crystal & space group & functional & result \\
\hline
Ga(IO3)3 (gallium iodate) & P6_3, #173 & HSE06 with spin-orbit coupling & αR (CBM, HSE06) 0.20 eV Å; uniaxial spin fraction at the CB edge (HSE06) 43 %; overall proportion of CBM spin polarization along one axis from HSE06 40 %; valence-band-edge valley splitting calculated with HSE06 0.000 meV; HSE06 lowest direct band gap minus fundamental band gap, both including spin–orbit coupling 0.06 eV \\
LaSb3Te6 & R3m & HSE06 with spin-orbit coupling & αR (CBM, HSE06) 4.06 eV Å; overall proportion of CBM spin polarization along one axis from HSE06 50 %; HSE06 lowest direct band gap minus fundamental band gap, both including spin–orbit coupling 0.00 eV; overall uniaxial spin fraction at the valence band maximum in HSE06 50 %; valence-band-edge valley splitting calculated with HSE06 0.000 meV \\
LaBi2Te4I & R3m & HSE06 with spin-orbit coupling & αR (CBM, HSE06) 3.32 eV Å; overall proportion of CBM spin polarization along one axis from HSE06 50 %; HSE06 lowest direct band gap minus fundamental band gap, both including spin–orbit coupling 0.00 eV; overall uniaxial spin fraction at the valence band maximum in HSE06 50 %; valence-band-edge valley splitting calculated with HSE06 0.000 meV \\
LaSbTe3 & R3m, #160 & HSE06 with spin-orbit coupling & αR (CBM, HSE06) 3.27 eV Å; overall proportion of CBM spin polarization along one axis from HSE06 50 %; HSE06 lowest direct band gap minus fundamental band gap, both including spin–orbit coupling 0.00 eV; overall uniaxial spin fraction at the valence band maximum in HSE06 50 %; valence-band-edge valley splitting calculated with HSE06 0.000 meV \\